With r2SCAN with HSE06 band edges, we obtain for a LaPd3 contact to diamond(110) (remark: this method failed its lab check) an electron barrier of 3.98 eV and a hole barrier of 1.32 eV.
With r2SCAN+rVV10 with HSE06 band edges, we obtain for monolayer HfSSe stacked on monolayer ZrS2 (remark: this method failed a lab check: barrier for holes) a hole barrier from the lower sheet into the upper of -0.773 eV.